LDA predicts that the (111) Mg2C surface (Fm-3m) (15.7 Å slab) has a surface energy of 0.94 J/m2.
r²SCAN predicts that the (010) SnCsF2Br surface (Cm) (10.7 Å slab) (remark: doubtful: it includes the strain energy of another functional's geometry) has a surface energy of 0.11 J/m2.
PBEsol predicts that the (100) InPt2Sr2 surface (C2/c) (5.0 Å slab) has a surface energy of 0.84 J/m2.
PET-OMat-S (machine-learned potential) predicts that the (100) surface of NpFe2Ge2 (I4/mmm) (4.0 Å film) has a surface energy of 1.05 J/m2.
PBEsol gives the (100) orthorhombic FeS2 surface (4.4 Å slab) a surface energy of 2.20 J/m2.
PBEsol predicts that the (001) PtSbSe surface (P213) (9.5 Å slab) has a surface energy of 0.54 J/m2.
PET-OMat-S (machine-learned potential) gives the (110) ordered Mg2In2.5Ga0.5 surface (P4/mmm) (9.1 Å slab) a surface energy of 0.46 J/m2.
HSE12s gives the (0001) surface of Pt3Sn (P63/mmc) (9.2 Å film) (remark: doubtful: it includes the strain energy of another functional's geometry) a surface energy of 1.27 J/m2.
r²SCAN+SOC gives the (10-10) Ga4In2As3Sb3 surface (P31m) (12.7 Å slab) (remark: doubtful: it includes the strain energy of another functional's geometry) a surface energy of 0.49 J/m2.
MACE-MPA-0 (machine-learned potential) gives the (100) Ga2Au8Sc surface (P-1) (9.9 Å slab) a surface energy of 0.65 J/m2.
MACE-MPA-0 (machine-learned potential) predicts that the (100) surface of Mo2CoB2 (Immm) (6.3 Å film) has a surface energy of 3.68 J/m2.
HSEsol predicts that the (010) Pd3Sb2 surface (Ibam) (16.3 Å slab) (remark: doubtful: it includes the strain energy of another functional's geometry) has a surface energy of 0.72 J/m2.